First-principles data

[r²SCAN+rVV10] Bi1 Br1 Ca1 O2 (space group I4mm): self-trapping energy EST of a hole = 0.41 eV, self-trapped hole level depth = 1.34 eV
[r2SCAN] Mg2InNbO6 (space group R3): calculated min. direct gap = 3.94 eV
[r2SCAN] HfGeAs (space group P4/nmm): mean atomic volume = 18.4 Å³ per atom
[PBE] Cs1 Cu2 Ni2 Se2 (space group Cmmm): formation energy = -0.35 eV per atom